DFT results

With HSE, we obtain for Rh4Ni2In2BC (I4/mmm) a density of states within about 0.2 eV of the Fermi level of 0.330 states/eV per atom.
Calculations on SnAu2Sb2 (R-3m) (-1.5% biaxial strain in the (0001) plane) with r²SCAN yield a density of states within about 0.2 eV of the Fermi level of 0.449 states/eV per atom and a mean in-plane stress, positive in tension of -0.867 GPa.
With WC, we obtain for ZrTa2Mo2C5 (C2/m) a density of states within about 0.2 eV of the Fermi level of 0.241 states/eV per atom.
Calculations on AlTlFe (I4mm) with GGA-PBEsol yield a density of states within about 0.2 eV of the Fermi level of 0.998 states/eV per atom, a mean Fermi velocity of 1.902 10⁵ m/s, a spin polarisation near the Fermi level of -61.70 %, a largest spin moment on one atom of 1.364 μB, a magnetocrystalline anisotropy per volume (positive for an easy axis) of 0.951 MJ/m³ and an orbital moment of the most magnetic element of 0.056 μB.
Calculations on ScInSn (Cmcm) with r²SCAN yield a density of states within about 0.2 eV of the Fermi level of 0.498 states/eV per atom.
Calculations on RuSc6S2 (P-62m) with WC yield a density of states within about 0.2 eV of the Fermi level of 0.960 states/eV per atom.
With DFT-LDA, we obtain for SnPd5Te2 (I4/mmm) (-2% biaxial strain in the (001) plane) a density of states within about 0.2 eV of the Fermi level of 0.316 states/eV per atom.
With DFT-LDA, we obtain for PtGaNb6 (Pm-3) a density of states within about 0.2 eV of the Fermi level of 1.499 states/eV per atom.